* ErCuGe [P63mc]: DFT (r2SCAN) E_form -0.77 eV atom⁻¹
* Ga16Sn7TcO32 [Cm], (010) surface: DFT (r2SCAN) (remark: perhaps lowered by a distortion) specific surface energy 0.79 J/m^2
* orthorhombic GdAlO₃ (010) surface: the study of a molecule's splitting in DFT (r2SCAN, on a path from the gas that only a learned potential relaxed) (remark: on (010)) DFT-r2SCAN reaction barrier for H₂ dissociation starting from the free molecule and clean surface 0 eV
* tetragonal Ag₂HgGeSe₄ [I4̄2m]: r2SCAN+rVV10 E_form -0.22 eV atom⁻¹
* orthorhombic Sc₂Mo [Cmcm]: DFT (r2SCAN) calculated energy gap 0.00 eV
* triclinic Sr₄Hf₃TiO₁₂ [P1̄], neutral oxygen vacancy (V_O), oxygen-rich environment: DFT (r2SCAN) energy of formation 6.30 eV
* orthorhombic Y₃Ge₄ (114) surface [Cmcm]: DFT (r2SCAN) specific surface energy 1.05 J/m^2
* Bi3InTe6 [R3m]: r2SCANh calculated energy gap 0.83 eV
* hexagonal Ta₅Al₃B [P6₃/mcm]: DFT (r2SCAN) crystal elongation from the Wulff construction 1.14, flatness of the Wulff construction 1, area fraction of the dominant facet family in the Wulff shape 47 %, average surface energy of the equilibrium crystal shape 2.565 J/m^2, energy of formation of a 5 nm nanocrystal -0.133 eV atom⁻¹, sphericity of the Wulff shape 0.95
* M-type HoTaO₄ (010) surface: HSE06, as a correction to r2SCAN (remark: 4f levels left out) HSE06 electron affinity 2.97 eV, HSE06 ionization potential 8.68 eV
* corundum-type Ga₂O₃: r2SCAN+U magnetization M 0.00 μ_B/atom
* rhombohedral Hf₃₂BC₃₂ [R3m], NSP calculation: DFT (r2SCAN) calculated energy gap 0.00 eV
* orthorhombic ThHf₄N₆ (001) surface [Cmcm]: DFT (r2SCAN) specific surface energy 1.86 J/m^2
* K2WO4 [I4/mmm]: DFT (r2SCAN) modulus of rigidity (G) 51 GPa, Young's modulus E 129 GPa
* orthorhombic YRuB₂ (101) surface [Pnma]: DFT (r2SCAN) specific surface energy 1.78 J/m^2
* monoclinic Ga₃SiCN₃ (010) surface [Pm]: DFT (r2SCAN) (remark: may be polar) specific surface energy 2.38 J/m^2
* tetragonal Nb₅Cu (110) surface [P4/mmm]: DFT (r2SCAN) WF 4.49 eV
* monoclinic Zr₄N₅ (312̄) surface [C2/m]: DFT (r2SCAN) WF 2.51 eV
* BeCN2 [I-4m2]: r2SCAN+rVV10 magnetization M 0.00 μ_B/atom
* antiperovskite Li₃OCl: DFT (r2SCAN) modulus of rigidity (G) 44 GPa, Young's modulus E 104 GPa
* orthorhombic Cr₃Au₅ [Cmmm]: r2SCAN+rVV10 calculated density 14.48 g/cm3, energy above the convex hull of competing phases 12 meV per atom, crystal binding energy relative to isolated atoms 3.89 eV atom⁻¹, total density of states (TDOS) at EF 0.21 per eV per atom
* monoclinic NiAu₂GeO₄ [P2/m]: r2SCAN+U (remark: with spin-orbit coupling) energy above the convex hull of competing phases 32 meV per atom
* trigonal Hf₂MoC₃ [P3̄m1], sulfur in an interstitial position (Sᵢ): DFT (r2SCAN) (remark: with one C atom pushed out of its site) relaxation volume of one S interstitial 25.4 Å³
* rhombohedral Ag₁₆PdTa₁₅O₄₈ (101̄1) surface [R3̄]: DFT (r2SCAN) specific surface energy 1.13 J/m^2
* triclinic BiZn₂VO₆ [P1̄]: the study of doping limits (r2SCAN, against HSE06's band edges) n-type pinning energy below the CBM 0.44 eV, VBM-referenced Fermi energy at the hole-doping limit 1.22 eV
* K2PtAs2Se6 [P-3]: r2SCAN+rVV10 V/N 26.7 Å3/atom
* orthorhombic BaNd₂NiO₅ (011) surface [Immm]: DFT (r2SCAN) specific surface energy 1.03 J/m^2
* ScAsS [P4/nmm], (111) surface: DFT (r2SCAN) specific surface energy 0.62 J/m^2
* rhombohedral Al₄C₃ (0001) surface [R3̄m]: r2SCAN+rVV10 depth of the conduction band minimum below the vacuum level in semilocal DFT 2.49 eV, semi-local DFT ionization potential (IP) 4.17 eV
* CrMn6Ge6 [P6/mmm]: DFT (r2SCAN) maximum on-site magnetic moment 3.68 Bohr magnetons, magnetic polarization J 0.63 T, abs(P(EF)) 36 %, energy advantage of parallel spin alignment over the best alternative arrangement -38 meV per magnetic atom
* orthorhombic NdMgNi₄H₄ (010) surface [Pmn2₁]: DFT (r2SCAN) specific surface energy 1.20 J/m^2
* monoclinic Zn₂Sn₂As₃P [C2]: an optimally tuned hybrid with spin-orbit coupling calculated energy gap 0.86 eV